Calculated properties

At the DFT-r2SCAN level, a neutral Si-on-C antisite (next to 1 Ge and 3 Si) in GeSiC in P3m1 (24-atom cell, from the pure elements) (remark: doubtful: it includes the strain energy of another functional's geometry) shows a ΔE<sub>f</sub> of 1.16 eV. At the DFT-PBEsol level, a (110)-oriented surface of pyrite-type ZnSe<sub>2</sub> (4.4-Å-thick slab) shows an E<sub>vac</sub> − E<sub>VBM</sub> of 5.27 eV. At the DFT-PBEsol level, a Ni-for-Co substitution in orthorhombic Fe<sub>3</sub>Co in Pmma (12.5% Ni-doped) (remark: doubtful) shows an average DOS within approximately ±0.4 eV of the Fermi level of 0.817 states/eV per atom. According to DFT-PBEsol, a Te-for-Cl substitution in a sheet of PbCl<sub>2</sub> (4.17% Te-doped) has a total spin moment per cell of 1 μ_B and a maximum spin magnetic moment on a single atom of 0.272 μ_B. According to LAK, a neutral Li vacancy defect (next to 4 Ge and 4 Li) in cubic Li<sub>2</sub>AuGe in F-43m (periodic cell with 32 atoms) has an average DOS within approximately ±0.4 eV of the Fermi level of 0.253 states/eV per atom. According to DFT (LDA), the (110) surface of RuNiAl2 in P4/mmm (10.5 Å film) has an average DOS within approximately ±0.2 eV of the Fermi level of 0.520 states/eV per atom. According to PBE+U+D3(BJ), orthorhombic ZnCdTeSe in Pmm2 has a theoretical band gap of 0.62 eV. At the BLYP level, a Ga-for-Si substitution (next to 4 Si) in hexagonal ordered Si<sub>0.5</sub>Ge<sub>0.5</sub> in P-6m2 (sublattice concentration 1/16) shows a theoretical occupied-unoccupied gap of 0.000 eV. At the DFT-PBEsol level, a (010)-oriented surface of orthorhombic ordered NiGe<sub>0.5</sub>Si<sub>0.5</sub> in Pmc2<sub>1</sub> (11.2-Å-thick slab) shows a work function Φ of 4.47 eV. According to DFT (LDA), a (100)-oriented surface of orthorhombic Ti<sub>2</sub>VMoN<sub>2</sub> in Imm2 (6.0-Å-thick slab) (remark: doubtful: it includes the strain energy of another functional's geometry) has a surface energy per unit area of 2.40 J/m2. At the DFT-PBE level, a (100)-oriented surface of orthorhombic Cu<sub>2</sub>GeSe<sub>3</sub> in Imm2 (8.1-Å-thick slab) shows a work function Φ of 5.04 eV. At the DFT-PBE level, a neutral In vacancy defect (site 2 of 3) in trigonal ordered Sc<sub>0.5</sub>In<sub>0.5</sub>N in P3m1 (supercell size: 36 atoms, reference: pure elements) (remark: doubtful) shows a ΔE<sub>f</sub> of 4.45 eV.